PBEsol gives Si: silicon with 1 N and 2 Si added, structure 390437 an energy relative to the initial configuration of 0.51 eV.